Simulation summary

4H-SiC, Ru interstitial (Ru(i)), 4H polytype, charge +1, spin 1/2, about Cs symmetry, nucleus: Si with 4 C at 1.86 to 1.93 Å and 1 Ru at 2.63 Å, 2.63 Å from the atom with the most spin; DD-PBE0 on HSE06 geometries (remark: the isotropic part lacks core polarization); Fermi-contact hyperfine coupling a for silicon-29: -40.2 MHz; ²⁹Si anisotropic hyperfine parameter b (with A∥ = a + 2b): -1.47 MHz
diamond cubic Si (Fd-3m), Zn on Si's site next to interstitial Cr, charge 0, spin 2, about Cs symmetry, nucleus: Si with 3 Si at 2.34 to 2.36 Å, 1 Zn at 2.53 Å and 1 Cr at 2.61 Å, 2.61 Å from the atom with the most spin, mean of 2 alike; DD-PBE0 on HSE06 geometries (remark: the isotropic part lacks core polarization); Fermi-contact hyperfine coupling a for silicon-29: 16.3 MHz; ²⁹Si anisotropic hyperfine parameter b (with A∥ = a + 2b): 2.45 MHz